First-principles data

compound, method, remark, kAF (T = 300 K) [W m⁻¹ K⁻¹], coefficient of thermal diffusivity at 300 K [mm²/s]
melt-quenched amorphous (SnO2)0.718(Al2O3)0.25(In2O3)0.032, r²SCAN+rVV10, a learned potential made the glass; this method failed its lab check; its conductivities tend to be low, 0.869, 0.348
melt-quenched amorphous C43Si31H26 (density 2.373 g/cm³), r²SCAN+rVV10, a learned potential made the glass; this method failed its lab check; its conductivities tend to be low, 1.03, 0.526
"melt-quenched amorphous SiO2–ZrO2 (93 mol% SiO2, 7 mol% ZrO2)", r²SCAN+rVV10, a learned potential made the glass; this method failed its lab check; its conductivities tend to be low, 0.874, 0.522
melt-quenched amorphous Si0.93Al0.07O0.824N0.761, r²SCAN+rVV10, a learned potential made the glass; this method failed its lab check; its conductivities tend to be low, 1.12, 0.578